Calculated properties

1. tetragonal YOF, native Y interstitial: HSE transition level ε(0/−1) measured from the VBM 5.88 eV, transition level ε(0/−1) measured down from the CBM 0.75 eV
2. Rb3Tl2I5 (C2/m, No. 12), I vacancy, 2c position, (x, y, z) = (0, 0, 0.5): HSE transition level ε(+1/0) measured from the VBM 2.92 eV, transition level ε(+1/0) measured down from the CBM 0.88 eV, transition level ε(0/−1) measured from the VBM 3.27 eV, transition level ε(0/−1) measured down from the CBM 0.54 eV
3. hexagonal La2O3 (P-3m1), Si on La's site next to Sr on La's site: HSE (remark: the host may rearrange around Si_La–Sr_La(+2)) transition level ε(+2/+1) measured from the VBM 0.70 eV, transition level ε(+2/+1) measured down from the CBM 4.61 eV
4. MgSnN2 (Pna21, No. 33), N vacancy, at (0.09, 0.13, 0.38), Wyckoff 4a: DD-RSH-CAM transition level ε(+3/+2) measured from the VBM 0.41 eV, transition level ε(+3/+2) measured down from the CBM 2.29 eV, transition level ε(+2/+1) measured from the VBM 0.53 eV, transition level ε(+2/+1) measured down from the CBM 2.18 eV, transition level ε(+1/0) measured from the VBM 2.66 eV, transition level ε(+1/0) measured down from the CBM 0.05 eV
5. Al2MoO6 (P42/mnm), Mo on Al's site: r2SCAN with HSE06 band edges (remark: further charges may be stable; Its formation energy is below zero at every Fermi level, so either the crystal takes up this defect in bulk, or a competing phase that would limit it isn't listed) transition level ε(+3/+2) measured from the VBM 1.26 eV, transition level ε(+3/+2) measured down from the CBM 0.94 eV
6. ferroelectric orthorhombic ZrO2, Li-for-Zr substitution: HSE (remark: further charges may be stable) transition level ε(+1/0) measured from the VBM 1.09 eV, transition level ε(+1/0) measured down from the CBM 4.41 eV, transition level ε(0/−1) measured from the VBM 1.15 eV, transition level ε(0/−1) measured down from the CBM 4.36 eV, transition level ε(−1/−3) measured from the VBM 1.73 eV, transition level ε(−1/−3) measured down from the CBM 3.78 eV
7. 2H-WS2, Ta-for-W substitution neighboring a C-for-S substitution: HSE transition level ε(−1/−2) measured from the VBM 1.12 eV, transition level ε(−1/−2) measured down from the CBM 0.38 eV
8. MgGa2SiAs4 (I-42m, No. 121), interstitial H: r2SCAN with HSE06 band edges transition level ε(+1/−1) measured from the VBM 0.88 eV, transition level ε(+1/−1) measured down from the CBM 0.67 eV